Computed values

Task: estimate the r2SCAN result for Sc₃ZrC₂Sb₂ in #156.
Answer: width of hyperbolic range 0.00 eV and mean interband ε2 from 800 to 2500 nm 30

Task: estimate the r2SCAN result for MnCuZn₂ in #123.
Answer: width of hyperbolic range 0.00 eV and mean interband ε2 from 800 to 2500 nm 42

Q: What does r2SCAN give for Sc4Au2In5 in P2/m?
A: The width of hyperbolic range is 0.00 eV and the mean interband ε2 from 800 to 2500 nm is 41.

Task: estimate the r2SCAN result for Mn2Ni9Zn in P4/mmm.
Answer: width of hyperbolic range 0.00 eV and mean interband ε2 from 800 to 2500 nm 39

Q: What does r2SCAN give for Sc₃Ru₂Ge in #123?
A: The width of hyperbolic range is 0.00 eV and the mean interband ε2 from 800 to 2500 nm is 26.

Q: What does r2SCAN give for BaPd3Zn2 in P6/mmm?
A: The width of hyperbolic range is 0.00 eV and the mean interband ε2 from 800 to 2500 nm is 19.

Q: What does r2SCAN give for La2GaSi3 in Imm2?
A: The width of hyperbolic range is 0.00 eV and the mean interband ε2 from 800 to 2500 nm is 30.

Q: What does r2SCAN give for Sr₂AgZn₃ in #8?
A: The width of hyperbolic range is 0.00 eV and the mean interband ε2 from 800 to 2500 nm is 41.

Task: estimate the r2SCAN result for SrNiRh2Ga4 in R-3m.
Answer: width of hyperbolic range 0.00 eV and mean interband ε2 from 800 to 2500 nm 30

Q: What does r2SCAN give for IrAgZn₄ in #12?
A: The width of hyperbolic range is 0.00 eV and the mean interband ε2 from 800 to 2500 nm is 32.

Task: estimate the r2SCAN result for La₂Ag₄InAl₃ in #115.
Answer: width of hyperbolic range 0.00 eV and mean interband ε2 from 800 to 2500 nm 28

Q: What does r2SCAN give for BaAg2SnGe in P4/nmm?
A: The width of hyperbolic range is 0.00 eV and the mean interband ε2 from 800 to 2500 nm is 23.

Q: What does r2SCAN give for Sr3Au2In7 in R-3m?
A: The width of hyperbolic range is 0.00 eV and the mean interband ε2 from 800 to 2500 nm is 44.

Task: estimate the r2SCAN result for Pd₃S in #63.
Answer: width of hyperbolic range 0.00 eV and mean interband ε2 from 800 to 2500 nm 36

Task: estimate the r2SCAN+rVV10 result for Ag₃ThBr₂Cl₆ in #12.
Answer: width of hyperbolic range 0.30 eV and mean interband ε2 from 800 to 2500 nm 1.6

Task: estimate the r2SCAN+rVV10 result for Sn₄AsTe₃ in #123.
Answer: width of hyperbolic range 0.00 eV and mean interband ε2 from 800 to 2500 nm 30